DFT results

Formula  Symmetry  Case  Functional  Result
Sr2PtZn7  #21  Al substitutional on Zn (site 4 of 5), 1 in 21  PBEsol  density of states within about 0.4 eV of the Fermi energy 0.449 states/eV per atom
Zr5MoRh4  #123  -  rMS-RPBEl  density of states within about 0.2 eV of the Fermi energy 0.798 states/eV per atom